{"compound": "CaScTaPt2", "space_group": "I-4m2", "method": "hybrid DFT (HSE06)", "formation energy [eV atom⁻¹]": -0.82}
{"compound": "Al₅Rh₄Co", "space_group": "P4/m", "method": "MACE-MPA-0 (machine-learned potential)", "formation energy [eV atom⁻¹]": -1.00}